Calculated properties

We ran DFT-r2SCAN on Cd₂Cu₂Sr [C2/m, no. 12] and found that its density is 6.66 g/cm³, its energy above competing phases is 84 meV/atom, its cohesive energy is 2.49 eV/atom and its states at Fermi level is 0.36 per eV per atom.